At the PBE+D3(BJ) level, a (010)-oriented Ge1 O4 Sn1 surface (Cmmm, No. 65) (9.8-Å-thick slab) (remark: doubtful: it includes the strain energy of another functional's geometry) shows a specific surface energy of 1.34 J/m².
At the PBEsol level, a (11-20)-oriented C2 Si1 Ti1 surface (P3m1, No. 156) (8.1-Å-thick slab) shows a specific surface energy of 2.08 J/m².
At the r2SCAN level, a (0001)-oriented corundum-type In2O3 surface (14.6-Å-thick slab) (remark: doubtful: it includes the strain energy of another functional's geometry) shows a specific surface energy of 1.38 J/m².
At the LDA level, a (11-20)-oriented Cu1 Ta1 surface (R-3m, No. 166) (9.8-Å-thick slab) (remark: doubtful: it includes the strain energy of another functional's geometry) shows a specific surface energy of 2.14 J/m².
According to PBEsol, a (0001)-oriented alpha-Al2O3 surface (R-3c, No. 167) (4.3-Å-thick slab) has a specific surface energy of 1.89 J/m². Experimentally, Al2O3 (R-3c) has a mean surface energy of 1 J/m² (from equilibrium with liquid nickel, sessile drop).
At the PBE+D3(BJ) level, a (11-20)-oriented As1 Ga1 In1 Sb1 surface (R3m, No. 160) (4.3-Å-thick slab) (remark: doubtful: it includes the strain energy of another functional's geometry) shows a specific surface energy of 0.55 J/m².
At the PET-OMat-S (machine-learned potential) level, the (010) surface of Mg2CdHg2S2Te3 (Cm) (8.7 Å film) shows a specific surface energy of 0.20 J/m².
At the PBEsol level, a (10-10)-oriented wurtzite InAs surface (P6_3mc, No. 186) (14.9-Å-thick slab) shows a specific surface energy of 0.47 J/m². Experimentally, InAs (F-43m) has a surface energy of 0.43 J/m² (single crystal, (110) face, indentation).
At the PET-OMat-S (machine-learned potential) level, the (10-10) surface of hcp Hf (P63/mmc) (10.9 Å film) shows a specific surface energy of 1.98 J/m².
At the revPBE+U level, a (110)-oriented chalcopyrite CuGaS2 surface (5.7-Å-thick slab) (remark: doubtful: it includes the strain energy of another functional's geometry) shows a specific surface energy of 0.33 J/m².
At the r2SCAN level, the (10-10) surface of CaGa2 (P63/mmc) (15.3 Å film) shows a specific surface energy of 1.48 J/m².
According to PBEsol, a (10-10)-oriented C1 N1 Ti2 surface (R-3m, No. 166) (4.3-Å-thick slab) has a specific surface energy of 3.63 J/m².
According to CHGNet 0.3.0 (machine-learned potential), the (10-11) surface of Mg3Cd (P63/mmc) (7.4 Å film) has a specific surface energy of 0.37 J/m².
According to PBE, a (100)-oriented Ir1 O2 surface (P4_2/mnm, No. 136) (11.2-Å-thick slab) (remark: doubtful: it includes the strain energy of another functional's geometry) has a specific surface energy of 2.02 J/m².
According to LDA, a (010)-oriented As1 Ga2 In1 P2 surface (Imm2, No. 44) (18.0-Å-thick slab) (remark: doubtful: it includes the strain energy of another functional's geometry) has a specific surface energy of 0.95 J/m².
At the PET-MAD-S 1.6 (machine-learned potential) level, the (10-11) surface of PtTe (R-3m) (10.1 Å film) shows a specific surface energy of 0.80 J/m².